Calculations on Ti2Nb2MoNi in P4mm with vdW-DF-C09 (remark: doubtful: it includes the strain energy of another functional's geometry) yield a ΔE$_{mix}$ vs. P4/mmm Ti$_4$MoNi and P4/mmm Nb$_4$MoNi of -22.84 meV per atom.